Computed values

HfO2 with the monoclinic P21/c structure, Er acceptors on 6.25% of the cation sublattice, O-site vacancies (1.56%) providing charge compensation (fully relaxed Hf30Er2O63 supercell, one special quasi-random structure) was studied in r²SCAN+rVV10, where its monoclinic angle equals 99.3 degrees and its volume per cation site equals 34.70 Å³.
Within r²SCAN+rVV10, zirconium-doped HfO2 in the monoclinic P21/c structure (25% of cation sites, layer-by-layer filling of adjoining cation planes perpendicular to the ferroelectric phase's a axis) (σ = 0, Hf24Zr8O64 supercell) is found to have a monoclinic angle of 99.2 degrees and a volume per cation site of 34.44 Å³.
m-phase Hf0.5Zr0.5O2 (P21/c) with a cerium content of 6.25% of all cations (in-plane lattice fixed to the polar phase's (001) plane at -3% biaxial strain, most stable orientation of this phase, one Hf15Zr15Ce2O64 special quasirandom structure) was studied in r²SCAN+rVV10, where its monoclinic angle equals 97.4 degrees, its volume per cation site equals 33.76 Å³ and its mean in-plane stress (positive if tensile) equals -14.3 GPa.
O-deficient monoclinic Hf0.75Zr0.25O2 (P21/c) with 1.56% of O sites vacant and uncompensated (fully relaxed Hf24Zr8O63 supercell, one special quasi-random structure) was studied in r²SCAN+rVV10, where its monoclinic angle equals 99.2 degrees and its volume per cation site equals 34.37 Å³.